DFT results

- La2Ru2Zn in Immm, orthorhombic: GGA-PBEsol average DOS within approximately ±0.4 eV of the Fermi level 0.754 states/eV per atom
- Mg2Pt in I4/mcm, Al substituting for Mg, 1 in 16: HSE average DOS within approximately ±0.4 eV of the Fermi level 0.281 states/eV per atom
- primitive tetragonal YRh4B4, Ag_Rh defect, 12.5% Ag doping: DFT-LDA average DOS within approximately ±0.4 eV of the Fermi level 0.392 states/eV per atom
- V2Ta3Nb2C7 in R3m, rhombohedral, O_C defect (site 3 of 7), 4.76% O doping: r²SCAN average DOS within approximately ±0.4 eV of the Fermi level 0.369 states/eV per atom
- ZnWN2 in P63mc, hexagonal: MS1 average DOS within approximately ±0.4 eV of the Fermi level 0.048 states/eV per atom
- Ir3Ni in P-6m2, neutral Ni-on-Ir antisite (next to 12 Ir), 36-atom cell: r²SCAN average DOS within approximately ±0.4 eV of the Fermi level 1.339 states/eV per atom
- HfSe3 in P21/m, monoclinic, Co_Se defect (site 1 of 3), substituted fraction x = 1/24: rVV10 (remark: doubtful: the moment doesn't fit the electron count, so bands are partly filled on this k-mesh) average DOS within approximately ±0.4 eV of the Fermi level 0.173 states/eV per atom, spin polarisation near the Fermi level -12.80 %, net μ_spin per cell 1.964 Bohr magnetons, maximum spin magnetic moment on a single atom 1.671 Bohr magnetons
- W2B in I4/mcm, tetragonal, Mn_W defect, 25% Mn doping: r²SCAN average DOS within approximately ±0.4 eV of the Fermi level 0.408 states/eV per atom, spin polarisation near the Fermi level -7.65 %, net μ_spin per cell 2.394 Bohr magnetons, maximum spin magnetic moment on a single atom 2.723 Bohr magnetons
- Mg5Pd in P4/mmm, tetragonal, neutral Mg_Pd defect, 24-site supercell: r2SCAN+SOC average DOS within approximately ±0.4 eV of the Fermi level 0.360 states/eV per atom
- Ta2Ru3Co3 in P4mm, tetragonal, neutral Ru_Co defect (next to 4 Co, 4 Ru and 4 Ta), 32-site supercell: HSE12 average DOS within approximately ±0.4 eV of the Fermi level 0.554 states/eV per atom
- Hf2Ta2WC5 in R-3m, rhombohedral: GGA-PBEsol average DOS within approximately ±0.4 eV of the Fermi level 0.279 states/eV per atom
- V2GaC MAX phase, Hg_Ga defect, substituted fraction x = 1/8: GGA-PBEsol average DOS within approximately ±0.4 eV of the Fermi level 0.575 states/eV per atom
- Ta5CN4 in P-6m2, neutral C vacancy, 40-atom cell: GGA-PBEsol average DOS within approximately ±0.4 eV of the Fermi level 0.247 states/eV per atom
- Ta2NbFe9 in R-3m, rhombohedral, neutral V_Fe defect (site 2 of 3), 36-site supercell: BEEF-vdW average DOS within approximately ±0.4 eV of the Fermi level 1.104 states/eV per atom, spin polarisation near the Fermi level -11.07 %, net μ_spin per cell 42.51 Bohr magnetons, maximum spin magnetic moment on a single atom 2.194 Bohr magnetons
- YTaN2 in R-3m, La substituting for Y, 1 in 7: GGA-PBEsol average DOS within approximately ±0.4 eV of the Fermi level 0.334 states/eV per atom
- In2CuMnS4 in I-42m, tetragonal, Zn_In defect, substituted fraction x = 1/8: HSE12s (remark: doubtful: the cells may differ in a second way, such as a distortion that only some of them made, so their differences needn't come from the stated change) average DOS within approximately ±0.4 eV of the Fermi level 0.110 states/eV per atom, spin polarisation near the Fermi level -13.13 %, net μ_spin per cell 19.75 Bohr magnetons
- Cr3Ni12Zn in P4/mmm, Pd substituting for Ni (site 1 of 5), 8.33% Pd: GGA-PBEsol average DOS within approximately ±0.4 eV of the Fermi level 1.186 states/eV per atom, spin polarisation near the Fermi level 49.85 %, net μ_spin per cell 4.636 Bohr magnetons, maximum spin magnetic moment on a single atom 2.546 Bohr magnetons
- Sr6RhPt in P-31c, trigonal: optB88-vdW average DOS within approximately ±0.4 eV of the Fermi level 0.617 states/eV per atom
- CoCuInSb in Pmn21: r²SCAN average DOS within approximately ±0.4 eV of the Fermi level 0.489 states/eV per atom, Hill-averaged shear modulus GH 47.92 GPa, aggregate Young's modulus Y (VRH) 126.0 GPa, Voigt-Reuss-Hill Poisson ratio ν_VRH 0.314, aggregate compressional wave velocity VP 4.441 km/s, aggregate shear-wave velocity VS 2.311 km/s
- HfPtPd2 in P4/mmm, tetragonal, Cu_Pd defect, 25% Cu doping: r²SCAN average DOS within approximately ±0.4 eV of the Fermi level 0.670 states/eV per atom
- PtCu3 in Pm-3m, Zr substituting for Pt, 1 in 8: r2SCAN+SOC average DOS within approximately ±0.4 eV of the Fermi level 0.410 states/eV per atom
- Y8CN3 in R-3m, rhombohedral, neutral Y_i defect, 48-site supercell: HSE average DOS within approximately ±0.4 eV of the Fermi level 0.484 states/eV per atom
- Sc3Rh4Cu in R-3m, neutral Sc-on-Rh antisite (14-fold site), 32-atom cell: HSE average DOS within approximately ±0.4 eV of the Fermi level 0.331 states/eV per atom
- Pt7Cu2 in P-31m, trigonal: HSE average DOS within approximately ±0.4 eV of the Fermi level 0.684 states/eV per atom